{"compound": "Zr2S3", "space_group": "C2/m", "system": "neutral Zr vacancy (site 1 of 3), 30-atom cell", "method": "DFT-r2SCAN", "mean outward displacement of first-shell atoms from the defect site [Å]": -0.007, "largest displacement of a host atom [Å]": 0.148}